Formula, Space group, System, Method, Result
K5SbTe, P63/mmc, -, HSE06+D3, magnetic moment per atom 0.00 μ_B/atom
PtBa4O6, R-3c, -, r2SCAN, formation enthalpy -2.37 eV per atom
Cd12Hg5GeSe6S12, P1, -, r²SCAN+rVV10, formation enthalpy -0.56 eV per atom
PtSO4, Pccm, -, r2SCAN, cell volume per atom 13.5 Å^3/atom
Cd3BeO4, Pmn21, interstitial H, "the study of a defect (r²SCAN, against HSE06's band edges)", "E_form (mid-gap Fermi level, growth conditions favoring the defect) -0.42 eV"
V2MgO4, I41/amd, (103) facet, r2SCAN, surface formation energy 1.68 J m-2
Zn4Cu4Ca3, I-43m, -, r2SCAN, formation enthalpy -0.20 eV per atom
Nb8Ba5KRbO26, Imm2, -, r2SCAN, cell volume per atom 15.1 Å^3/atom